Computed values

Calculations on an O atom (bonded to 1 Al at 1.74 Å and 1 Zr at 1.89 Å with an angle of 126°; bonded to the added Al; 0.5 Å into the orthorhombic Hf0.5Zr0.5O2 from the interface) at an O vacancy with 2 Al in place of Hf and Zr beside it (charge -2; 1.0 Å into the orthorhombic Hf0.5Zr0.5O2 from the interface) in a stack of (100)-oriented orthorhombic Hf0.5Zr0.5O2 on amorphous SiO2 with r²SCAN ΔSCF on HSE06 geometries (remark: atoms' shifts narrowly missed their lab check; one small model of the interface; the alloy is an ordered stand-in) yield a core-level O 1s binding-energy shift (relative to the mean line inside the orthorhombic Hf0.5Zr0.5O2 without the defect) of -1.13 eV. With r²SCAN ΔSCF, we obtain for the Tc_Zr defect in baddeleyite (ZrO2) (charge +3, atom: O with 1 Tc at 1.79 Å and 2 Zr at 2.31 to 2.36 Å, 1.8 Å from the defect) (remark: such values missed their lab check; less sure, as charge may have moved towards the hole) a core-level O 1s binding-energy shift (relative to the same site in the perfect crystal) of 1.87 eV, a core-level O 1s binding-energy shift (relative to the mean over O's sites in the perfect crystal) of 1.65 eV and a final-state (screening) part of the O 1s shift (relative to the same site in the perfect crystal) of -0.93 eV. Calculations on an O atom (neighbours Ga at 1.96 Å (which has 5 O), In at 2.22 Å (4 O), In at 2.25 Å (6 O), In at 2.27 Å (5 O); 2.55 Å from the defect) at an O vacancy holding one H (charge -1; as H on metal; the missing O was bonded to 3 In and 1 Ga; nearest metals In at 2.1 Å, In at 2.2 Å, Ga at 2.5 Å, In at 2.7 Å and In at 3.6 Å) in a-InGaO (In:Ga = 3:1) with HSE06 ΔSCF on r²SCAN geometries (remark: not checked against measurements; a learned potential made the glass; it may ionize in a larger cell; metals trap two of the electrons, and in HSE06 such forms are almost never as stable as charge +1; without the cell's charged background, about 0.2 eV higher per unit of positive charge) yield a core-level O 1s binding-energy shift (relative to its element's mean in the defect-free film) of 0.42 eV. With PBEsol ΔSCF on r²SCAN+rVV10 geometries, we obtain for an O atom (in a molecule with no bond to the surface; bonded to C and Hf) of intact adsorbed Hf(MeCp)2Me(OMe) on amorphous SiO2 with 4.1 Si-CH3 per nm² (coverage 0.69 per nm²) (remark: not checked against measurements; one small patch, and a learned potential made the glass) a core-level O 1s binding-energy shift (relative to O bonded to C and Hf in gaseous Hf(MeCp)2Me(OMe)) of -0.99 eV.